Computed values

| compound | symmetry | case | functional | remark | result |
|---|---|---|---|---|---|
| Ta5Mo (10-10) | P-3m1, #164 | 12.0 Å film | LDA | - | work function φ 3.64 eV |
| LaAuSTe | R-3m | sheet, 1 layer | HSE06+D3(BJ) | doubtful | calculated direct gap Eg,dir 0.479 eV |
| NbSn2 (101) | I4/mcm, #140 | 8.6 Å film | optPBE-vdW | doubtful: it includes the strain energy of another functional's geometry | surface energy 1.05 J/m^2 |
| Li3TbBi2 | P-3m1, #164 | - | r²SCAN | - | net spin moment 0.99 μB per atom |